We ran r2SCAN+rVV10+SOC on MgHg2ZnTe4 (P-4m2) (+1% strain along [001], no Poisson relaxation) and found that its theoretical energy band gap is 0.43 eV. We ran r2SCAN+rVV10 on ReFeCoGe (F-43m) and found that its theoretical energy band gap is 0.00 eV. When elpasolite Cs2LiLaI6 is calculated with WC, the theoretical energy band gap is 3.01 eV. We ran DFT-r2SCAN on Ni5In2 (Cccm) (-3% equibiaxial strain in (001)) and found that its theoretical energy band gap is 0.00 eV.